single-layer WS$_{2}$ with an amorphous HfO$_{2}$ overlayer, S atom (bonded to 3 W at 2.36 to 2.38 Å; 3.2 Å from the defect's centre; 1.4 Å into the monolayer WS2 from the other interface) at an S vacancy (charge -1; spin moment 1 μB; 1.5 Å into the monolayer WS2 from the interface) in a stack | PBEsol ΔSCF on HSE06+D3(BJ) geometries (remark: atoms' shifts narrowly missed their lab check; one small model of the interface) | initial-state part of the S 2p shift (relative to the same atom without the defect): -0.60 eV | final-state (screening) part of the S 2p shift (relative to the same atom without the defect): 0.08 eV
hydroxylated (101) face of α-cristobalite SiO$_{2}$ with 4.9 OH nm⁻² present as single silanols, band of the antisymmetric C-H stretch of CH3 bonded to N (the lower in wavenumber of 2 such; 2 modes per cell) at the reacting site after the step Al-O-H* + Hf(NMe2)4 → Al-O-Hf(NMe2)3* + HNMe2 (earlier: AlMe3 monomer binds at O-H and loses Me as CH4, then H2O replaces the grafted group's Me with OH, releasing CH4 (twice)), cell area 1.6 nm² | r2SCAN+rVV10 (remark: the product may have lower forms) | mean length of the stretching bonds: 1.101 Å | Cartesian force constant between the bond's two atoms (along the bond): 27.3 eV/Å²
O vacancy with added F near the interface of monoclinic HfO$_{2}$(001) on amorphous SiO$_{2}$, 0.8 Å inside the m-HfO$_{2}$ layer, measured from interface 2 | HISS (remark: one site in one model; includes a wider rearrangement of the stack; the same calculation in HSE06 missed its lab check) | transition level above valence band of monoclinic HfO2 (0/-1): 5.91 eV
MgZnO$_{2}$:F (Pmc2₁, No. 26) with F substituting for 1.56% of the O (6.6×10²⁰ cm⁻³), ordered alloy, periodic array of neutral dopants, site beside 2 Mg and 2 Zn, at the undoped r2SCAN lattice, site symmetry m, no spin-orbit coupling | TASK on r2SCAN geometries (remark: the same calculation in HSE06 missed its lab check; another form is close in energy, and other methods may prefer it) | rise of the absorption edge (undoped host with as many electrons in rigid bands): 0.695 eV | optical effective mass (undoped host with as many electrons in rigid bands): 0.459 m_e | unscreened plasma energy (undoped host with as many electrons in rigid bands): 1.41 eV
the first intermediate in the aqueous cleavage of the Si-N bond of Si(NHSiH3)2(NH2)-NHSiH3 (a cluster model of silicon nitride) by HF with HCl, 3 further explicit waters, etchant at 1 mol/L, its parts already together, associative path; at this point: adduct | B3LYP-D4/C-PCM | Si-N distance (bond to the leaving group): 1.731 Å | Si-F distance (new bond): 1.745 Å | angle between the new bond and the bond to the leaving group: 90 degrees
outward F diffusion at the Si/Ti-terminated (131) facet of C54-TiSi$_{2}$, axes a < b < c, the most weakly bound atom of an adsorbed layer of 5.4 F atoms/nm² (4 per cell), with the others left on the surface, from its most stable site 2.15 to 4.3 Å deep to that up to 2.15 Å deep | BEEF-vdW on rescaled rev-vdW-DF2 geometries (remark: not checked against measurements; metastable, as a structure with a displaced host atom lies lower; the saddle leads to a state with a displaced host atom) | overall barrier (without zero-point energy): 1.25 eV
wurtzite ZnO doped with 4.17% Co on the cation sites, zero pressure, single Zn$_{46}$Co$_{2}$O$_{48}$ SQS realization, uniform (no nucleation or domain walls) switching through the layered hexagonal structure | HSE06 on r2SCAN+rVV10 geometries (remark: a structure has almost no gap, so the k-mesh may be too coarse) | calculated band gap (at the transition state): 2.16 eV
reaction Al(CH3CH(CH2)CH3)2(Cp)* → Al(CH3CH(CH2)CH3)(Cp)* + CH3CH(CH2)CH3* on Al/Cu-terminated η2-CuAl(001) (axes b < c < a) | rev-vdW-DF2 (remark: this method missed its lab check; an adsorbate's ring lies on the surface, and has nearly left its metal) | activation barrier from the adsorbed reactant: 0.16 eV
GaP (F-43m), recoiling Ga atom, bonded to 4 P, 144-atom cell at 0 K, kicked along [-1 -0.72 0.65], 11° from pointing at a bonded neighbour, on a line that passes 0.5 Å from the P atom 2.3 Å ahead, one trajectory after a recoil of 17.2 eV | r²SCAN (remark: not checked against measurements) | potential energy over the perfect crystal's (at the trajectory's highest frame): 14.85 eV
wurtzite AlN (P63mc), Zn on Al's site next to a vacancy of Al, charge -1, spin 3/2, about Cs symmetry | DD-PBE0 on HSE06 geometries | net spin on all the Al atoms: 0.02 electrons | net spin on all the N atoms: 2.97 electrons | net spin on all the Zn atoms: 0.01 electrons
tetragonal TiSrO$_{3}$, point defect Ru$_\text{Ti}$, charge 0, spin 1, about C1 symmetry, nucleus: Sr with 12 O at 2.65 to 2.87 Å, 3.39 Å from the atom with the most spin | r2SCAN on HSE06 geometries (remark: some of the distortion may be the host's own) | net spin on the atom (in its Voronoi cell): 0.002 electrons
WSi$_{2}$ (I4/mmm), C11b-type, under equal biaxial tensile strains in (001), zero stress normal to the plane | r²SCAN (remark: past the first instability in r2SCAN) | stiffness of the softest long-wavelength acoustic wave (at 12% biaxial strain): 70.3 GPa